Simulation summary

According to r2SCAN meta-GGA, a Zn atom (bonded to 4 O; 1.85 Å from the defect) at an O vacancy (charge +2; the missing O was bonded to 1 In and 2 Zn; nearest metals Zn at 1.9 Å, Zn at 2.3 Å, In at 2.4 Å, Zn at 3.3 Å and In at 3.3 Å) in amorphous InGaZnO4 cooled from the melt at 270 K/ps (remark: not checked against measurements; a learned potential made the glass; without the cell's charged background, about 0.2 eV higher per unit of positive charge; with the core hole its sign may differ) has a Zn 1s binding energy shift without final-state effects, relative to the Zn average in the defect-free film of 0.29 eV and a ΔEB(Zn 1s, initial state) with respect to the same site in the defect-free cell of 0.21 eV.